Simulation summary

| crystal | symmetry | case | method | remark | result |
|---|---|---|---|---|---|
| Al$_2$BaO$_4$ | No. 182 | +1.5% uniaxial strain along [1-100], other dimensions held | r²SCAN+rVV10 | - | energy relative to the unstrained cell 1.523 meV/atom; uniaxial stress, positive in tension 2.190 GPa |
| GaAl2BN4 | I-42m | -1% biaxial strain in the (001) plane | PET-OMAD-S (machine-learned potential) | - | energy relative to the unstrained cell 2.179 meV/atom; mean in-plane stress, positive in tension -3.727 GPa |
| spinel In$_2$CdO$_4$ | No. 227 | +1% uniaxial strain along [001], other dimensions held | r²SCAN+D4 | - | energy relative to the unstrained cell 0.815 meV/atom; uniaxial stress, positive in tension 1.886 GPa |
| Be$_3$HgS$_3$Se | No. 160 | +2% uniaxial strain along [11-20], other dimensions held | PET-MAD-S 1.6+D3(BJ) (machine-learned potential) | - | energy relative to the unstrained cell 2.668 meV/atom; uniaxial stress, positive in tension 2.439 GPa |
| TiGeO4 | I-4m2 | -2% biaxial strain in the (001) plane | DFT (LDA) | - | energy relative to the unstrained cell 8.213 meV/atom; mean in-plane stress, positive in tension -6.106 GPa |
| ordered In$_{0.25}$Ga$_{0.75}$P | No. 156 | -3.6% biaxial strain in the (10-10) plane, other dimensions held | DFT-PBEsol | - | energy relative to the unstrained cell 36.65 meV/atom; mean in-plane stress, positive in tension -8.231 GPa |
| NiIr$_4$Si$_2$ | No. 166 | +3% biaxial strain in the (0001) plane | PET-OMAD-S (machine-learned potential) | - | energy relative to the unstrained cell 31.93 meV/atom; mean in-plane stress, positive in tension 12.30 GPa |
| Ga3AlPSb3 | Cm | -2% biaxial strain in the (010) plane | r²SCAN+D4 | - | energy relative to the unstrained cell 9.034 meV/atom; mean in-plane stress, positive in tension -2.795 GPa |
| chalcopyrite MgSiAs2 | I-42d | +3% biaxial strain in the (001) plane, other dimensions held | DFT-r2SCAN | - | energy relative to the unstrained cell 18.61 meV/atom; mean in-plane stress, positive in tension 3.989 GPa |
| ordered PtSe$_{0.5}$S$_{0.5}$ | No. 69 | -0.75% uniaxial strain along [100] | DFT-r2SCAN | - | energy relative to the unstrained cell 0.503 meV/atom; uniaxial stress, positive in tension -1.069 GPa |
| geikielite (TiMgO$_3$) | No. 148 | +3% biaxial strain in the (11-20) plane, other dimensions held | rigid-ion Morse (force field) | - | energy relative to the unstrained cell 20.13 meV/atom; mean in-plane stress, positive in tension 9.349 GPa |
| MoVTi$_2$N$_2$ | No. 44 | -3% uniaxial strain along [001], other dimensions held | MACE-MPA-0 (machine-learned potential) | - | energy relative to the unstrained cell 7.284 meV/atom; uniaxial stress, positive in tension -6.606 GPa |
| L12 SnPd$_3$ | - | +3% biaxial strain in the (110) plane, other dimensions held | MACE-MPA-0 (machine-learned potential) | - | energy relative to the unstrained cell 29.00 meV/atom; mean in-plane stress, positive in tension 8.596 GPa |
| Al$_6$Si$_5$ | No. 167 | -1.6% biaxial strain in the (0001) plane | MS-B86bl | - | energy relative to the unstrained cell 5.232 meV/atom; mean in-plane stress, positive in tension -2.724 GPa |
| ordered In$_{0.2}$Ga$_{0.8}$As$_{0.4}$Sb$_{0.6}$ | No. 44 | +1% biaxial strain in the (001) plane | DFT-PBEsol | - | energy relative to the unstrained cell 1.418 meV/atom; mean in-plane stress, positive in tension 0.824 GPa |
| SrSb$_2$SnO$_6$ | No. 146 | +1.5% uniaxial strain along [0001] | DFT-r2SCAN | doubtful | energy relative to the unstrained cell 0.712 meV/atom; uniaxial stress, positive in tension 0.851 GPa |
| Bi$_2$Na$_2$O$_2$SSe | No. 99 | +0.75% uniaxial strain along [001] | DFT (LDA) | - | energy relative to the unstrained cell 0.233 meV/atom; uniaxial stress, positive in tension 0.534 GPa |
| ordered Ga$_{0.75}$Al$_{0.25}$N | No. 215 | +1.6% uniaxial strain along [001], other dimensions held | DFT-r2SCAN | - | energy relative to the unstrained cell 2.425 meV/atom; uniaxial stress, positive in tension 4.612 GPa |
| AuPS2 | Pm | +2% biaxial strain in the (100) plane, other dimensions held | rev-vdW-DF2 | - | energy relative to the unstrained cell 6.754 meV/atom; mean in-plane stress, positive in tension 2.332 GPa |
| Ruddlesden-Popper TiSr$_2$O$_4$ | - | +2.25% shear strain between [001] and [110] | rigid-ion Morse (force field) | - | energy relative to the unstrained cell 1.063 meV/atom; shear stress 1.100 GPa |
| ordered CuIn$_{0.5}$Ga$_{0.5}$Te$_2$ | No. 82 | +1.5% biaxial strain in the (110) plane | DFT-PBEsol | - | energy relative to the unstrained cell 3.836 meV/atom; mean in-plane stress, positive in tension 1.437 GPa |
| InBiO4 | Cmmm | +0.75% biaxial strain in the (001) plane | DFT-r2SCAN | - | energy relative to the unstrained cell 1.082 meV/atom; mean in-plane stress, positive in tension 1.714 GPa |
| CaN$_2$Cl$_2$ | No. 12 | +0.8% biaxial strain in the (001) plane | MACE-MPA-0+D3(BJ) (machine-learned potential) | - | energy relative to the unstrained cell 0.243 meV/atom; mean in-plane stress, positive in tension 0.179 GPa |
| NiPd$_2$ | No. 139 | +2% uniaxial strain along [001] | EAM (force field) | - | energy relative to the unstrained cell 1.255 meV/atom; uniaxial stress, positive in tension 1.515 GPa |
| C40 CrSi$_2$ | No. 180 | +4.5% uniaxial strain along [11-20], other dimensions held | DFT-PBEsol | - | energy relative to the unstrained cell 28.14 meV/atom; uniaxial stress, positive in tension 16.23 GPa |
| wurtzite MgSe | No. 186 | +3.6% biaxial strain in the (11-20) plane, other dimensions held | DFT-PBEsol | - | energy relative to the unstrained cell 20.64 meV/atom; mean in-plane stress, positive in tension 3.341 GPa |
| Si2CSn | Fmm2 | +3.6% biaxial strain in the (001) plane, other dimensions held | DFT-r2SCAN | - | energy relative to the unstrained cell 34.74 meV/atom; mean in-plane stress, positive in tension 7.730 GPa |
| CuSiO$_3$ | No. 51 | -3% uniaxial strain along [010] | PET-OMat-S+D3(BJ) (machine-learned potential) | not the ground state | energy relative to the unstrained cell 10.32 meV/atom; uniaxial stress, positive in tension -9.580 GPa |
| NbHf$_2$C$_3$ | No. 164 | +1.6% uniaxial strain along [0001] | MACE-MPA-0 (machine-learned potential) | - | energy relative to the unstrained cell 4.411 meV/atom; uniaxial stress, positive in tension 7.243 GPa |
| Zn$_4$Cd$_2$MgO$_7$ | No. 8 | +0.5% biaxial strain in the (001) plane | DFT-PBEsol | - | energy relative to the unstrained cell 0.376 meV/atom; mean in-plane stress, positive in tension 1.126 GPa |
| TaAsO5 | P4/nmm | -3.6% uniaxial strain along [110] | r²SCAN+rVV10 | - | energy relative to the unstrained cell 8.111 meV/atom; uniaxial stress, positive in tension -5.561 GPa |
| GeSbSe3 | R-3 | +1% uniaxial strain along [1-100] | DFT (LDA) | - | energy relative to the unstrained cell 0.407 meV/atom; uniaxial stress, positive in tension 0.559 GPa |